Calculated properties

| formula | system | theory | remark | result |
|---|---|---|---|---|
| Hf0.25Zr0.75O2 (polar orthorhombic Pca2₁) doped with Al on 12.5% of the cation sublattice and charge-balanced by vacancies on 3.12% of O sites | mechanically free, single Zr21Hf7Al4O62 SQS, monodomain, long axis as 1, polarization as 3, sign of P taken from the fluorite reference | LDA | not checked against measurements; a more distorted form of the stress-free polar phase is lower | d31 1.0 pm/V; d32 -2.1 pm/V; d15 1.9 pm/V; d24 9.0 pm/V |
| wurtzite GaN with Li on 16.7% of the cation sites and Ta on 16.7% of the cation sites | stress-free, one quasi-random Ga32Li8Ta8N48 cell, single domain | r²SCAN | the same calculation in r2SCAN+rVV10 missed its lab check | d31 -2.5 pm/V; d15 -2.5 pm/V |
| Mg-doped, O-deficient Pca2_1 ZrO2 with Mg on 3.12% of cation sites and O vacancies on 1.56% (charge-compensating) plus 3.12% (uncompensated) of the O sites | mechanically free, single Zr31MgO61 SQS, monodomain, long axis as 1, polarization as 3, sign of P taken from the fluorite reference | r²SCAN+rVV10 | not checked against measurements | d31 -0.2 pm/V; d32 -2.7 pm/V; d15 0.2 pm/V; d24 13.5 pm/V |